Al7Sr [Fm-3m] by DFT-r2SCAN -> absorption of a small sphere in water (400 to 700 nm) 5.5 μm²/μm³, absorption of a small sphere in water (700 to 1350 nm) 2.1 μm²/μm³
Al9CaSr2 [R-3m] by DFT-r2SCAN -> absorption of a small sphere in water (400 to 700 nm) 12 μm²/μm³, absorption of a small sphere in water (700 to 1350 nm) 3.5 μm²/μm³
Y2PdAu [P21/m] by DFT-r2SCAN -> absorption of a small sphere in water (400 to 700 nm) 27 μm²/μm³, absorption of a small sphere in water (700 to 1350 nm) 6.2 μm²/μm³
Ac2HgO2 [I4/mmm] by r2SCAN+rVV10 -> absorption of a small sphere in water (400 to 700 nm) 21 μm²/μm³, absorption of a small sphere in water (700 to 1350 nm) 28 μm²/μm³
Ir2Pt3Rh4 [C2/m] by DFT-r2SCAN -> absorption of a small sphere in water (400 to 700 nm) 7.2 μm²/μm³, absorption of a small sphere in water (700 to 1350 nm) 1.6 μm²/μm³
BaPdSr3 [Pm-3m] by DFT-r2SCAN -> absorption of a small sphere in water (400 to 700 nm) 46 μm²/μm³, absorption of a small sphere in water (700 to 1350 nm) 9.9 μm²/μm³
Nb4NiAs [P4/mcc] by DFT-r2SCAN -> absorption of a small sphere in water (400 to 700 nm) 11 μm²/μm³, absorption of a small sphere in water (700 to 1350 nm) 3.1 μm²/μm³
TaV4W [F-43m] by DFT-r2SCAN -> absorption of a small sphere in water (400 to 700 nm) 9.1 μm²/μm³, absorption of a small sphere in water (700 to 1350 nm) 2.8 μm²/μm³
La2Pd2Cu15 [R-3m] by DFT-r2SCAN -> absorption of a small sphere in water (400 to 700 nm) 17 μm²/μm³, absorption of a small sphere in water (700 to 1350 nm) 4.3 μm²/μm³
PdTe2 (palladium ditelluride) [Cmce] by r2SCAN+rVV10 -> absorption of a small sphere in water (400 to 700 nm) 16 μm²/μm³, absorption of a small sphere in water (700 to 1350 nm) 4.1 μm²/μm³
Au4Ga4Sr [P4_2/nmc] by DFT-r2SCAN -> absorption of a small sphere in water (400 to 700 nm) 16 μm²/μm³, absorption of a small sphere in water (700 to 1350 nm) 3.6 μm²/μm³
BaF [R-3m] by DFT-r2SCAN -> absorption of a small sphere in water (400 to 700 nm) 54 μm²/μm³, absorption of a small sphere in water (700 to 1350 nm) 14 μm²/μm³
HfIrRhZn [F-43m] by DFT-r2SCAN -> absorption of a small sphere in water (400 to 700 nm) 17 μm²/μm³, absorption of a small sphere in water (700 to 1350 nm) 4.2 μm²/μm³
Cu4RuSc [F-43m] by DFT-r2SCAN -> absorption of a small sphere in water (400 to 700 nm) 12 μm²/μm³, absorption of a small sphere in water (700 to 1350 nm) 2.9 μm²/μm³
BaIn12Ir6 [R-3m] by DFT-r2SCAN -> absorption of a small sphere in water (400 to 700 nm) 18 μm²/μm³, absorption of a small sphere in water (700 to 1350 nm) 6.7 μm²/μm³
Mo6Ta2W [C2/m] by DFT-r2SCAN -> absorption of a small sphere in water (400 to 700 nm) 10 μm²/μm³, absorption of a small sphere in water (700 to 1350 nm) 3.9 μm²/μm³
PSb2Sn4 [R-3m] by r2SCAN+rVV10 -> absorption of a small sphere in water (400 to 700 nm) 6.5 μm²/μm³, absorption of a small sphere in water (700 to 1350 nm) 1.6 μm²/μm³
Cu4PdPt [Cmcm] by DFT-r2SCAN -> absorption of a small sphere in water (400 to 700 nm) 19 μm²/μm³, absorption of a small sphere in water (700 to 1350 nm) 4.6 μm²/μm³
CaNiPtSi2 [I-4m2] by DFT-r2SCAN -> absorption of a small sphere in water (400 to 700 nm) 25 μm²/μm³, absorption of a small sphere in water (700 to 1350 nm) 6.0 μm²/μm³
PrNiGe [Pnma] by DFT-r2SCAN -> absorption of a small sphere in water (400 to 700 nm) 13 μm²/μm³, absorption of a small sphere in water (700 to 1350 nm) 6.7 μm²/μm³
CaIrSr2 [Pnma] by DFT-r2SCAN -> absorption of a small sphere in water (400 to 700 nm) 25 μm²/μm³, absorption of a small sphere in water (700 to 1350 nm) 8.0 μm²/μm³
PdRuSn2Sr [P4/nmm] by DFT-r2SCAN -> absorption of a small sphere in water (400 to 700 nm) 26 μm²/μm³, absorption of a small sphere in water (700 to 1350 nm) 5.7 μm²/μm³
Co4GaTi5 [P4/mmm] by DFT-r2SCAN -> absorption of a small sphere in water (400 to 700 nm) 8.6 μm²/μm³, absorption of a small sphere in water (700 to 1350 nm) 5.3 μm²/μm³
AsBiNi2 [Pbcm] by DFT-r2SCAN -> absorption of a small sphere in water (400 to 700 nm) 17 μm²/μm³, absorption of a small sphere in water (700 to 1350 nm) 3.8 μm²/μm³